DFT results

* γ′-Co3Nb: PET-OMat-S (machine-learned potential) highest phonon frequency at q = 0 for the cell used in the calculation 259.4 cm⁻¹
* Ba3SrTa2Se9 (P-3m1): r2SCAN calculated density 5.563 g/cc, mean nearest-neighbour distance 2.726 Å, cell parameter a 7.288 Å, c lattice constant 10.20 Å, avg. 1NN shell distance (Se site) 2.586 Å